Calculated properties

DFT-PBE gives an orthorhombic MgSiN$_2$(010) slab in Pna2$_1$, no. 33 (thickness t = 9.7 Å) an ionization energy of 5.47 eV.

DFT-PBEsol gives the (010) surface of Ca2Ge2Se3Te3 in Cm (7.2 Å film) an ionization energy of 4.89 eV.

optB88-vdW gives a ZnCd$_4$S$_2$Se$_3$(100) slab in Imm2, no. 44 (thickness t = 6.2 Å) an ionization energy of 5.83 eV.

DFT-PBEsol gives a GaAgSeTe(11$\bar{2}$0) slab in P3m1, no. 156 (thickness t = 3.8 Å) (remark: doubtful: the cells may differ in a second way, such as a distortion that only some of them made, so their differences needn't come from the stated change) an ionization energy of 5.70 eV.

DFT-PBE gives a PdSr$_2$O$_3$(001) slab in Immm, no. 71 (thickness t = 19.1 Å) an ionization energy of 2.74 eV.

PBEsol+D3(BJ) predicts that the (010) face of sinoite (Si$_2$N$_2$O) (thickness t = 8.3 Å) has an ionization energy of 6.56 eV.

PBEsol+D3(BJ) predicts that a GaInSb$_2$(11$\bar{2}$0) slab in P3m1, no. 156 (thickness t = 9.1 Å) has an ionization energy of 4.82 eV.

HSE06@PBE predicts that a two-dimensional crystal of In$_2$TeSe in P3m1, no. 156 (3-layer slab) (remark: doubtful) has an ionization energy of 5.70 eV.

HSEsol predicts that a SnPb$_4$S$_4$Se(100) slab in I4mm, no. 107 (thickness t = 6.4 Å) has an ionization energy of 4.81 eV.

DFT (r2SCAN) predicts that a Cs$_2$O(11$\bar{2}$0) slab in R$\bar{3}$m, no. 166 (thickness t = 10.7 Å) has an ionization energy of 2.02 eV.

DFT-PBEsol gives a wurtzite GaAs(11$\bar{2}$0) slab (thickness t = 6.0 Å) an ionization energy of 5.34 eV. As measured, GaAs (F-43m) has an ionisation energy of 5.47 eV (vacuum-cleaved surface).

DFT (LDA) gives a two-dimensional crystal of herzenbergite (SnS) (2-layer slab) an ionization energy of 4.84 eV. Experiment gives SnS (Pnma) an ionisation energy of 4.71 eV (single crystal, 300 K, XPS).

HSE06@PBE predicts that a two-dimensional crystal of MoSeTe in P$\bar{3}$m1, no. 164 (2-layer slab) has an ionization energy of 5.50 eV.

PBEsol+D3 gives a wurtzite InSb(10$\bar{1}$0) slab (thickness t = 15.9 Å) an ionization energy of 4.53 eV. Measurements on InSb (F-43m) find an ionisation energy of 4.77 eV.

PBEsol+D3(BJ) gives a ZnCdTe$_2$(11$\bar{2}$0) slab in R3m, no. 160 (thickness t = 9.0 Å) an ionization energy of 5.33 eV.

DFT-PBEsol gives a scheelite-type ZrGeO$_4$(001) slab (thickness t = 10.5 Å) an ionization energy of 7.56 eV.